Q: What does r2SCAN+U give for RbCeIn$_{2}$Br$_{6}$ (space group No. 146)?
A: The energy above the convex hull is 48 meV atom⁻¹ and the crystal density is 3.77 g/cm3.

Task: estimate the r2SCAN+rVV10 result for Ca2CdBr6 (space group C2/m).
Answer: electron effective mass along [010] 0.36 mₑ, m$_{e}$* at 16° from the (100) plane normal 0.48 mₑ and m$_{e}$* at 16° from c 0.50 mₑ

Task: estimate the r2SCAN+U result for Y$_{2}$NiF$_{8}$ (space group No. 12).
Answer: m$_{h}$* (∥ c) 13 mₑ

Task: estimate the r²SCAN result for Ra2CuSi2O7 (space group P-421m).
Answer: distance between the nearest silicon and oxygen atoms 1.60 Å, distance between the nearest copper and oxygen atoms 1.96 Å and distance between the nearest radium and oxygen atoms 2.69 Å

Q: What does r2SCAN+rVV10 give for TlUOBr$_{4}$ (space group No. 12)?
A: The average electron effective mass is 19.00 mₑ.

Q: What does r2SCAN+rVV10 give for Rb$_{6}$AgCl$_{5}$ (space group No. 12)?
A: The energy above the convex hull is 65 meV atom⁻¹, the cohesive energy is 3.06 eV atom⁻¹ and the crystal density is 3.02 g/cm3.

Q: What does r2SCAN+rVV10 give for C22H19NOSe (space group P1)?
A: The second-order elastic constant C$_{11}$ is 19.6 GPa, the second-order elastic constant C$_{12}$ is 8.1 GPa, the second-order elastic constant C$_{13}$ is 8.1 GPa, the second-order elastic constant C$_{22}$ is 21.4 GPa, the second-order elastic constant C$_{23}$ is 8.4 GPa and the second-order elastic constant C$_{33}$ is 14.5 GPa.

Q: What does r2SCAN+U give for Cs$_{2}$K$_{4}$Fe$_{2}$O$_{5}$ (space group No. 12)?
A: The formation energy per atom is -1.49 eV atom⁻¹.

Task: estimate the r2SCAN+rVV10 result for C15H14O5 (space group P-1).
Answer: n(C 2p) per atom summed over filled states 2.7, C 2p-band center vs. VBM (occupied states) -5.43 eV, n(H 1s) per atom summed over filled states 0.6, H 1s-band center vs. VBM (occupied states) -6.01 eV, n(O 2p) per atom summed over filled states 4.3 and O 2p-band center vs. VBM (occupied states) -4.89 eV

Task: estimate the HSE result for Rb$_{2}$Ge$_{3}$P$_{3}$ (space group No. 12).
Answer: calculated E$_{g}$ 1.94 eV

Task: estimate the HSE result for LuSb2O4Cl (space group P4/mmm).
Answer: calculated E$_{g}$ 1.80 eV

Task: estimate the r²SCAN result for Cs$_{2}$Hg$_{2}$PdCl$_{8}$ (space group No. 12).
Answer: r2SCAN E$_{g}$ w/o SOC 2.08 eV